Q: What does r2SCAN+rVV10 with HSE06 band edges give for the 4H SiC(11-20)/KF(100) heterointerface?
A: The VBM of SiC relative to KF is 5.76 eV and the CBM of SiC relative to KF is 0.51 eV.

Task: estimate the r2SCAN+rVV10 with HSE06 band edges result for the ZnGeP2(100)/Ba4Sb2O(001) heterointerface.
Answer: VBM of ZnGeP2 relative to Ba4Sb2O -0.35 eV and CBM of ZnGeP2 relative to Ba4Sb2O 0.56 eV

Q: What does r2SCAN+rVV10 with HSE06 band edges give for the KCl(110)/Ga2AsP(112) [zincblende (110)] heterointerface?
A: The VBM of KCl relative to Ga2AsP is -2.97 eV and the CBM of KCl relative to Ga2AsP is 1.87 eV.

Task: estimate the r2SCAN+rVV10 with HSE06 band edges result for the Ag2BaS2(0001)/ThSe2(001) heterointerface.
Answer: VBM of Ag2BaS2 relative to ThSe2 -0.88 eV and CBM of Ag2BaS2 relative to ThSe2 0.06 eV